Simulation summary

Calculations on the V$_\text{O}$–H$_\text{i}$ center in rutile GeO$_{2}$ (charge +1, C2v symmetry, local vibrational mode: the 3rd highest of 3) with HSE06 at r2SCAN's lattice (remark: the H fills the vacancy) yield a ν$_{harm}$ of 929 cm^-1.
Calculations on Mg dopant at the fcc-Cu Σ19[1-10](331) STGB (substituting for Cu on the boundary plane, one solute atom per 1.11 nm²) with r2SCAN (remark: this method missed its lab check) yield a segregation energy from substitutional solution in bulk copper (negative when the solute is bound) of -0.34 eV.